| compound | case | theory | remark | ¹⁷O NMR quadrupolar coupling parameter C_Q [MHz] |
|---|---|---|---|---|
| amorphous InGaZnO4 (cooled at 270 K/ps) | O atom (bonded to 2 In, 1 Ga and 1 Zn; 3.70 Å from the defect) at interstitial H (charge +1; as a hydroxyl; nearest metals Ga at 2.3 Å, Ga at 2.7 Å, Zn at 2.7 Å, In at 2.8 Å and Zn at 3.0 Å) | HSE06 on r2SCAN geometries | such values missed their lab check; a learned potential made the glass | -1.58 |